Q: What does r²SCAN+U give for RbCeZn2Br8 (space group R-3)?
A: The main component V_zz of the EFG tensor at Rb is 1.52 ×10²¹ V/m², the Rb quadrupolar asymmetry parameter η_Q is 0.00, the Rb NQCC (absolute value) is 4.92 MHz, the highest zero-field quadrupole resonance frequency of the Rb nuclei is 2.46 MHz, the main component V_zz of the EFG tensor at Zn is -4.31 ×10²¹ V/m² and the Zn quadrupolar asymmetry parameter η_Q is 0.00.

Task: estimate the r²SCAN+rVV10 result for Y4PI5 (space group C2/m).
Answer: main component V_zz of the EFG tensor at P -1.16 ×10²¹ V/m² and P quadrupolar asymmetry parameter η_Q 0.96

Q: What does r2SCAN meta-GGA give for Ti6IrSe2 (space group P-62m)?
A: The main component V_zz of the EFG tensor at Se is -3.78 ×10²¹ V/m² and the Se quadrupolar asymmetry parameter η_Q is 0.00.

Task: estimate the r2SCAN meta-GGA result for Rh6Cu5Sb (space group Cmmm).
Answer: main component V_zz of the EFG tensor at Sb -2.79 ×10²¹ V/m², Sb quadrupolar asymmetry parameter η_Q 0.52, Sb NQCC (absolute value) 36.6 MHz and highest zero-field quadrupole resonance frequency of the Sb nuclei 10.5 MHz

Q: What does r2SCAN meta-GGA give for CaAuSn2 (space group Cmcm)?
A: The main component V_zz of the EFG tensor at Ca is 0.60 ×10²¹ V/m², the Ca quadrupolar asymmetry parameter η_Q is 0.21, the Ca NQCC (absolute value) is 0.593 MHz, the highest zero-field quadrupole resonance frequency of the Ca nuclei is 0.126 MHz, the main component V_zz of the EFG tensor at Sn is 13.2 ×10²¹ V/m² and the Sn quadrupolar asymmetry parameter η_Q is 0.69.

Task: estimate the r2SCAN meta-GGA result for Mg2PtZn6 (space group P-3m1).
Answer: main component V_zz of the EFG tensor at Mg 1.14 ×10²¹ V/m², Mg quadrupolar asymmetry parameter η_Q 0.00, Mg NQCC (absolute value) 5.48 MHz, highest zero-field quadrupole resonance frequency of the Mg nuclei 1.64 MHz, main component V_zz of the EFG tensor at Zn -4.09 ×10²¹ V/m² and Zn quadrupolar asymmetry parameter η_Q 0.86

Q: What does r2SCAN meta-GGA give for SrPd3Ga4 (space group P4/mmm)?
A: The main component V_zz of the EFG tensor at Sr is 3.54 ×10²¹ V/m², the Sr quadrupolar asymmetry parameter η_Q is 0.00, the Sr NQCC (absolute value) is 26.1 MHz, the highest zero-field quadrupole resonance frequency of the Sr nuclei is 4.35 MHz, the main component V_zz of the EFG tensor at Ga is -2.62 ×10²¹ V/m² and the Ga quadrupolar asymmetry parameter η_Q is 0.37.

Q: What does r2SCAN meta-GGA give for ScRuRh2B (space group P4/mmm)?
A: The main component V_zz of the EFG tensor at Sc is 0.62 ×10²¹ V/m², the Sc quadrupolar asymmetry parameter η_Q is 0.00, the Sc NQCC (absolute value) is 3.31 MHz, the highest zero-field quadrupole resonance frequency of the Sc nuclei is 0.709 MHz, the main component V_zz of the EFG tensor at Ru is -9.67 ×10²¹ V/m² and the Ru quadrupolar asymmetry parameter η_Q is 0.00.

Task: estimate the r2SCAN meta-GGA result for BaCo2B2 (space group I4/mmm).
Answer: main component V_zz of the EFG tensor at Ba -27.4 ×10²¹ V/m², Ba quadrupolar asymmetry parameter η_Q 0.00, Ba NQCC (absolute value) 156 MHz, highest zero-field quadrupole resonance frequency of the Ba nuclei 78.2 MHz, main component V_zz of the EFG tensor at Co 2.01 ×10²¹ V/m² and Co quadrupolar asymmetry parameter η_Q 0.00

Q: What does r2SCAN meta-GGA give for Zr2TiPt4Sb4 (space group I-42m)?
A: The main component V_zz of the EFG tensor at Zr is -0.79 ×10²¹ V/m², the Zr quadrupolar asymmetry parameter η_Q is 0.00, the Zr NQCC (absolute value) is 3.37 MHz, the highest zero-field quadrupole resonance frequency of the Zr nuclei is 1.01 MHz, the main component V_zz of the EFG tensor at Ti is -1.08 ×10²¹ V/m² and the Ti quadrupolar asymmetry parameter η_Q is 0.00.

Task: estimate the r²SCAN+U+rVV10 result for CoAl2Cl8 (space group C2/c).
Answer: main component V_zz of the EFG tensor at Co 8.42 ×10²¹ V/m², Co quadrupolar asymmetry parameter η_Q 0.26, Co NQCC (absolute value) 85.5 MHz, highest zero-field quadrupole resonance frequency of the Co nuclei 18.2 MHz, main component V_zz of the EFG tensor at Al -1.75 ×10²¹ V/m² and Al quadrupolar asymmetry parameter η_Q 0.51

Task: estimate the r2SCAN meta-GGA result for HfNbMn4 (space group P-3m1).
Answer: main component V_zz of the EFG tensor at Hf -7.22 ×10²¹ V/m², Hf quadrupolar asymmetry parameter η_Q 0.48, Hf NQCC (absolute value) 588 MHz, highest zero-field quadrupole resonance frequency of the Hf nuclei 123 MHz, main component V_zz of the EFG tensor at Nb -3.01 ×10²¹ V/m² and Nb quadrupolar asymmetry parameter η_Q 0.22

Q: What does r2SCAN meta-GGA give for Fe2Ni8Sn (space group C2/m)?
A: The main component V_zz of the EFG tensor at Fe is -0.52 ×10²¹ V/m², the Fe quadrupolar asymmetry parameter η_Q is 0.73, the main component V_zz of the EFG tensor at Sn is -2.81 ×10²¹ V/m² and the Sn quadrupolar asymmetry parameter η_Q is 0.55.

Q: What does r2SCAN meta-GGA give for SrCd(SeO3)2 (space group P21/c)?
A: The main component V_zz of the EFG tensor at Sr is 3.76 ×10²¹ V/m², the Sr quadrupolar asymmetry parameter η_Q is 0.59, the Sr NQCC (absolute value) is 27.8 MHz, the highest zero-field quadrupole resonance frequency of the Sr nuclei is 4.49 MHz, the main component V_zz of the EFG tensor at Cd is 5.84 ×10²¹ V/m² and the Cd quadrupolar asymmetry parameter η_Q is 0.51.

Q: What does r2SCAN meta-GGA give for PrNiGe (space group Pnma)?
A: The main component V_zz of the EFG tensor at Ni is -2.47 ×10²¹ V/m², the Ni quadrupolar asymmetry parameter η_Q is 0.89, the Ni NQCC (absolute value) is 9.67 MHz, the highest zero-field quadrupole resonance frequency of the Ni nuclei is 5.44 MHz, the main component V_zz of the EFG tensor at Ge is 4.47 ×10²¹ V/m² and the Ge quadrupolar asymmetry parameter η_Q is 0.37.

Q: What does r2SCAN meta-GGA give for Sc5CoPd4 (space group P4/mmm)?
A: The main component V_zz of the EFG tensor at Co is 1.07 ×10²¹ V/m², the Co quadrupolar asymmetry parameter η_Q is 0.00, the Co NQCC (absolute value) is 10.9 MHz and the highest zero-field quadrupole resonance frequency of the Co nuclei is 2.33 MHz.